Computed values

| Formula | Space group | System | Functional | Calculated band gap [eV] |
|---|---|---|---|---|
| ZrNiAs | Cmcm | +1.6% biaxial strain in the (001) plane | TASK | 0.0 |